Calculated properties

DD-PBE0 on r2SCAN+rVV10 geometries run on (La, Al) co-substituted perovskite SrTiO3 (3 La on Sr sites and 3 Al on Ti sites per 8 formula units), one quasi-random cell, stress-free, space group P1 (remark: not checked against measurements) finished: computed VBM–CBM gap = 3.55 eV
LAK on r2SCAN geometries run on amorphous oxide with a metal composition of In:Ga:Zn = 4:2:3, O atom (bonded to 1 In and 2 Ga at 1.84 to 2.31 Å), defect-free, quenched sample 2 (remark: such values missed their lab check; a learned potential made the glass) finished: ¹⁷O C_Q = 5.42 MHz
transition-state theory on r2SCAN+rVV10 run on bare W(110) surface, reaction toluidine → C7H8N* + H* (by N-H scission; toluidine = p-toluidine), 1.13 nm² cell, gas at 10 Pa (remark: this method missed its lab check on sticking probabilities; assumes that the H is carried off; with estimated vibrations) finished: base-10 logarithm of the per-site net rate in s⁻¹ at 150 °C, assuming no competing reactions = 3.5, base-10 logarithm of the per-site net rate in s⁻¹ at 250 °C, assuming no competing reactions = 4.3, base-10 logarithm of the per-site net rate in s⁻¹ at 350 °C, assuming no competing reactions = 4.3, base-10 logarithm of the per-site net rate in s⁻¹ at 450 °C, assuming no competing reactions = 4.3
ωB97X-D3(BJ) run on gas-phase NH3 activation by Ni(PF3)3 through oxidative addition to yield NiH(NH2)(PF3)3 (remark: a species has a lower, rearranged form; a species is a high-lying triplet, not what would really form) finished: N···H distance for the cleaved bond in the product = 3.27 Å, Mayer bond order of the broken N-H bond in the product = 0.00, newly formed Ni–N bond distance in the product = 1.85 Å, Mayer bond order (MBO) of the newly formed Ni–N bond in the product = 0.96, newly formed Ni–H bond distance in the product = 1.61 Å, Mayer bond order (MBO) of the newly formed Ni–H bond in the product = 0.61
LAK on r2SCAN geometries run on amorphous InGaZnO4 of low density (5.24 g/cm³), O atom (bonded to 1 In and 2 Zn; 3.53 Å from the defect) at interstitial H (charge +1; as a hydroxyl; nearest metals Zn at 2.7 Å, Zn at 2.7 Å, Zn at 2.7 Å, Zn at 3.5 Å and In at 3.8 Å) (remark: such values missed their lab check; a learned potential made the glass) finished: ¹⁷O C_Q = 4.43 MHz
r2SCAN ΔSCF on r2SCAN+rVV10 geometries run on O-covered Mo(110) (0.50 ML, threefold sites, 2×1), surface Mo atom (bonded to O and 10 Mo, and to 2 C of the adsorbate; 1.0 Å below the adsorbate-free surface's top heavy atom) beside intact adsorbed (benzene)(1,3-cyclohexadiene)ruthenium, coverage 0.89 per nm² (remark: its lab check passed, but had no case like this; partly dissociated, with a bond stretched by over 18%; at best metastable, as a reacted form is lower) finished: Mo 3d5/2 XPS peak position on a Fermi-referenced binding-energy scale calibrated with one measured line = 227.99 eV, ΔBE(Mo 3d5/2) vs. the substrate peak = 0.10 eV, Mo 3d5/2 core-level shift excluding final-state screening, relative to the same line of the substrate = 0.19 eV, core-hole screening contribution to the Mo 3d5/2 BE shift relative to the substrate signal = -0.09 eV
RPBE at r2SCAN's lattice run on diamond cubic elemental silicon in No. 227, C_i-H_i complex, charge +1, Cs symmetry, local vibrational mode: the highest of 7, mainly a stretch of C-H finished: vibrational wavenumber in the harmonic approximation using a cell with 64 sites and a single k point = 2905 cm-1
rev-vdW-DF2 run on AlH2(N(CH3)3)* → AlH2* + N(CH3)3* on the Ru(0001) surface finished: Al-N separation at the saddle point for the dissociating bond = 3.21 Å, rigid-slab imaginary frequency at the first-order saddle point, given as a positive number = 93 cm-1, net Bader charge of the adsorbate at the transition state = 0.78 e, ΔZPE‡ (forward) = -0.08 eV
RPBE on r2SCAN+rVV10 geometries run on shorted FeCAP made of (001)-oriented Pca21 Hf0.5Zr0.5O2 and (111)-oriented, titanium-terminated TiN electrodes, 8 cation planes thick, ordered alloy, at +2% biaxial strain, rock-salt TiN strained to fit the film, abrupt single-domain model, polarization counted from cubic fluorite (remark: the same calculation in r2SCAN+rVV10 missed its lab check; a band edge is near the Fermi level in r2SCAN+rVV10, so carriers may spill into the film; includes any change in the interface's bonding) finished: ΔΦB for electrons (P away from electrode − P toward electrode) = 0.43 eV
DFT-r2SCAN run on tetragonal moly disilicide in No. 139, suspended 1.06 nm diameter [100]-oriented nanowire, 21 atoms per repeat, as Mo7Si14 (remark: magnetic here, unlike the bulk, perhaps spuriously; functionals differ widely on its moments; its moments gain little, and may vanish with more k-points) finished: highest atom-resolved magnetic moment = 0.76 μ_B, min. on-site moment μ_min (negative if antiparallel to μ_max) = -0.02 μ_B, net magnetic moment per 21-atom cell (sum of atomic moments) = 0.93 μ_B
HSE06-D3(BJ)//r2SCAN+rVV10 with a ωB97M-V cluster correction run on a-SiO2 with a free-OH surface coverage of 1.4 groups/nm², etch step (*O)3SiF + HF(g) + H2O(g) → (*O)2SiF2 + *OH + H2O(g) (HF breaking the Si-O back bond, with H2O as the proton's relay), at the Si that starts bonded to F at 1.58, O at 1.62, O at 1.64 and O at 1.66 Å, whose 1.66 Å bond breaks, 1.45 nm² cell (remark: not checked against measurements; one patch of a glass that a learned potential made; one site of one small amorphous model; the surface is metastable, as it has a lower form) finished: ΔE_rxn from isolated reactants to adsorbed products (before desorption) = -2.36 eV
optB88-vdW//rev-vdW-DF2 run on CH3NC(CH2)NCH3(ads) on NiSi2(111) with Si termination (remark: the same calculation in rev-vdW-DF2 missed its lab check) finished: ΔE_form with CH4, NH3 and H2 gases as the energy reference = 3.38 eV